Calculations on TaCo3 [R-3m, no. 166] with r2SCAN yield a formation energy of -0.1 eV per atom.